First-principles data

[PET-MAD-S 1.6 (machine-learned potential)] hafnium niobium molybdenum carbide HfNb2MoC4 (C2/m, No. 12), +0.75% [001] uniaxial strain: E(ε) − E(0) = 0.628 meV atom⁻¹, tension-positive uniaxial stress = 2.377 GPa